According to r²SCAN+rVV10, a neutral P atom on N's site in InN (0001) surface, 2×2, In adatoms, otherwise adsorbate-free (1.30 nm² cell) has an average P–host bond length for P in the sixth atomic layer of 2.44 Å.